An F atom (bonded to Mo, and to Hf of the surface; accepting an H bond from O; F-Mo 2.12 Å, F-surface Hf 2.16 Å; one of 2 alike) of intact adsorbed MoF6 on hydroxylated monoclinic HfO2(-111), with 2.3 terminal OH, 2.3 bridging OH and 2.3 H2O per nm² (coverage 0.76 per nm²) was studied in HSE06 ΔSCF on r2SCAN+rVV10 geometries (remark: its lab check passed, but had no case like this; a bond of the surface opens), where its F 1s BE (vs. E_vac of the adsorbate-free surface, one-point calibration to experiment) equals 689.58 eV.

Within r2SCAN ΔSCF on r2SCAN+rVV10 geometries, an F atom (in F3S; bonded to S; F-S 1.59 Å) of reacted SF4 (split into CH3F3S (with CH3 from the slab, with no bond to the surface) and F (on Si)) on α-cristobalite SiO₂(101) surface with 2.4 OSi(CH3)3 and 2.4 OH groups per nm² (coverage 0.61 per nm²) (remark: its lab check passed, but had no case like this; one of several forms of this termination; other products may be lower) is found to have a F 1s BE (vs. E_vac of the adsorbate-free surface, one-point calibration to experiment) of 692.40 eV.

An F atom (bonded to 2 In of the surface; F-surface In 2.21 to 2.30 Å) of reacted NF3 (split into NO (with O from the slab, on O) and 3 × F (on In)) on C-type (bixbyite) In₂O₃(111) without adsorbates (coverage 0.56 per nm²) was studied in PBEsol ΔSCF on r2SCAN+rVV10 geometries (remark: its lab check passed, but had no case like this; other products may be lower), where its F 1s BE (vs. E_vac of the adsorbate-free surface, one-point calibration to experiment) equals 689.59 eV.

An F atom (bonded to Ti of the surface; one of 2 alike) of the adsorbed product of the step WF5* → WF4* + F* (earlier: WF6 dissociates at its bond to F) on bare (100) face of TiN (coverage 0.86 per nm²) was studied in RPBE ΔSCF on r2SCAN+rVV10 geometries (remark: its lab check passed, but had no case like this; the product may have lower forms), where its F 1s BE (vs. E_F, one-point calibration to experiment) equals 683.90 eV.